Calculated properties

Within DFT-HSE06, the calcium–carbon complex (CaZr–CO) in monoclinic ZrO2 (P21/c) (charge -1, spin 1/2, on the O site with 3 Zr at a mean 2.09 Å, about C1 symmetry, nucleus: Zr with 6 O at 2.05 to 2.31 Å and 1 C at 2.25 Å, 2.25 Å from the atom with the most spin) (remark: the isotropic part is numerically unsure by about 3 MHz; the isotropic part lacks core polarization) is found to have a smallest-magnitude principal value of the ⁹¹Zr hyperfine tensor of 7.97 MHz, a ⁹¹Zr hyperfine interaction tensor eigenvalue of second-largest magnitude of 12.5 MHz and a zirconium-91 principal hyperfine coupling (largest in magnitude) of 13.2 MHz.